Computed values

compound	system	functional	remark	segregation energy from an interstitial site in bulk Mo (negative if bound) (most stable site) [eV]
N solute atom at the Σ9 (114) symmetric tilt grain boundary about the [1-10] axis in body-centred cubic Mo	solute concentration at the boundary of 1 atom/0.84 nm²	DFT (r2SCAN)	this method missed its lab check	-2.25